Computed values

r2SCAN run on davidlloydite (Zn₃(AsO₄)₂·4H₂O) finished: electron effective mass = 0.44 m0
r²SCAN+U run on Ac₂ScVO₆ (space group P2₁/c) finished: electron effective mass = 1.70 m0
r2SCAN run on PtVO₄ (space group I4₁md) finished: electron effective mass = 3.10 m0
r2SCAN run on Ba12Cl5F19 (space group P-62m) finished: electron effective mass = 0.69 m0
r2SCAN run on PbLa₂F₈ (space group C2/m) finished: electron effective mass = 13.00 m0
r²SCAN+U+rVV10 run on CrBr₂·2H₂O (space group C2/m) finished: electron effective mass = 1.10 m0
r²SCAN+rVV10 run on YOBr (space group R-3m) finished: electron effective mass = 1.20 m0
r2SCAN run on K₃InC₁₂O₁₂F₁₈ (space group P-3) finished: electron effective mass = 38.00 m0
r²SCAN+rVV10 run on C₇H₁₃ClOPdS (space group P-1) finished: electron effective mass = 6.20 m0
r2SCAN run on TlErF₄ (space group Cmcm) finished: electron effective mass = 0.62 m0
r2SCAN run on NaNdTiO₄ (space group P4/nmm) finished: electron effective mass = 0.92 m0
r²SCAN+rVV10 run on C4H8Cl2CoO2 (space group C2/c) finished: electron effective mass = 20.00 m0
r²SCAN+rVV10 run on Mg₃BiSb (space group P3m1) finished: electron effective mass = 0.20 m0
r2SCAN run on LaZn3P3 (space group P63/mmc) finished: electron effective mass = 0.51 m0
r²SCAN+rVV10 run on C₆H₆Cl₂CuN₄ (space group P-1) finished: electron effective mass = 15.00 m0
r²SCAN+rVV10 run on CsRbNaAs (space group P-3m1) finished: electron effective mass = 0.18 m0
r²SCAN+rVV10 run on Sc₂GeI₂ (space group R-3m) finished: electron effective mass = 0.47 m0
r2SCAN run on Al₃Pu(BO₃)₄ (space group C2) finished: electron effective mass = 36.00 m0
r²SCAN+rVV10 run on CsRbNaCl₃ (space group P2₁/m) finished: electron effective mass = 0.44 m0
r2SCAN run on FrAuH₃ (space group I4/mmm) finished: electron effective mass = 0.43 m0
r2SCAN run on NaAlB14 (space group Imma) finished: electron effective mass = 0.53 m0
r²SCAN+rVV10 run on C₁₄H₁₃ClN₂PdS (space group P-1) finished: electron effective mass = 12.00 m0
HSE06 run on LaVOSe₂ (space group C2/m) finished: electron effective mass = 3.20 m0
r²SCAN+rVV10 run on CaCdI4 (space group C2/m) finished: electron effective mass = 0.62 m0